Computed values

GGA-PBEsol predicts that SrAlGe in P-6m2 has a basal-plane resistivity scaling figure of merit (ρ<sub>0λ</sub>) of 16.53 10⁻¹⁶ Ω m² and a ρλ product along [001] of 24.58 10⁻¹⁶ Ω m².